DFT results

Compound; Symmetry; Case; Functional; Remark; Result
In-Zn-O in the amorphous phase (In:Zn at. ratio 1:2); -; "O atom (neighbours Zn at 1.84 Å (which has 3 O), Zn at 1.89 Å (4 O), In at 2.02 Å (5 O); 3.56 Å from the defect) at an O vacancy (charge 0; the missing O was bonded to 1 In and 3 Zn; nearest metals Zn at 1.7 Å, In at 2.4 Å, Zn at 2.4 Å, Zn at 2.7 Å and Zn at 3.0 Å)"; HSE06 on r2SCAN geometries; "such values missed their lab check; a learned potential made the glass"; "¹⁷O C_Q 4.13 MHz; quadrupolar asymmetry 0.77"
a bilayer of PtSSe (S-Pt-Se from the bottom) on GaS in AbbA CbA stacking; -; sites lettered from the bottom, anions in capitals, strained to a common lattice; optB86b-vdW; not checked against measurements; "valence band maximum with respect to the top-surface vacuum level -5.346 eV; vacuum-aligned CBM (top-side vacuum reference) -4.211 eV"
freestanding (001)-oriented antipolar Pbca ZrO2 thin film with a thickness of 6 cation layers; -; Miller indices referred to a 10.1 × 5.3 × 5.1 Å cell, under -1.5% biaxial strain, clean surfaces; PBEsol on r2SCAN+rVV10 geometries; "not checked against measurements; it may have no barrier to the lower form; only metastable"; "surface energy γ (mean of both faces, relative to the equally strained crystal) 1.7 J m-2; total energy minus that of the strain-free bulk P21/c structure 510.2 meV per cation; absolute vacuum-level difference between the two surfaces 0.00 eV"
4H-SiC; P63mc; C on Si's site next to Ga on Si's site, 4H polytype, charge 0, spin 1/2, on the hexagonal site of Si and the quasi-cubic site of Si, about Cs symmetry; PBEsol on HSE06 geometries; -; "total spin population on the C atoms 0.89 electrons; total spin population on the Ga atoms 0.04 electrons; total spin population on the Si atoms 0.07 electrons"
α-cristobalite SiO2(101) slab bearing 4.9 single silanols (≡Si-OH) per square nanometer of surface; -; band of the symmetric C-H stretch of CH2 bonded to C and Ru (2 modes per cell) at the reacting site after the step O-H* + Ru(EtCp)(dmpd) → O-Ru(dmpd)* + EtCpH (dmpd = 2,4-dimethylpentadienyl), 1.6 nm² per periodic cell; rev-vdW-DF2; the product may have lower forms; d_avg of the bonds involved in the stretching mode 1.098 Å
molybdenum (211) surface, bare before adsorption, with 4.1 × 10¹⁴ Br atoms/cm² adsorbed; -; reaction 1/2 Br2(g) → Br(surface), 0.97 nm² slab cell; rev-vdW-DF2//r2SCAN+rVV10; "r2SCAN+rVV10 missed its lab check; r2SCAN+rVV10's magnetism here may be an artefact"; "coverage-averaged reaction energy, 0 → this coverage -3.06 eV; average reaction energy from 2.1 per nm² to this coverage -3.08 eV"
reaction Ru(C6H6)(chd)* + O* → Ru(cyclo[CCHCHCHCHCH])(chd)* + OH* on Ru(0001); -; chd: 1,3-cyclohexadiene; harmonic transition-state theory on RPBE//rev-vdW-DF2; an adsorbate's ring lies on the surface, and has nearly left its metal; log10 kb (s⁻¹ per site, unit coverages) at 300 °C -8.9
tantalum carbide (TaC); Fm-3m; freestanding 0.63 nm thick membrane with (110) surface orientation, made, 4-monolayer film, J ∥ [1-10], 300 K; PBEsol + non-self-consistent spin-orbit coupling on rescaled r2SCAN geometries; not checked against measurements; "ballistic conductance divided by width (Gb/W) 6.02 G₀/nm; conductance per unit cross-section in the ballistic limit 0.742 ×10¹⁵ S/m²; ballistic conductance per unit area relative to bulk 0.687; (σ/τ)/(σ/τ)_bulk at equal constant τ 0.407"